Calculated properties

compound	symmetry	theory	bandgap of the HSE06 calculation used as input to G0W0 [eV]
NiCO3	R-3c	DFT (HSE06)	5.40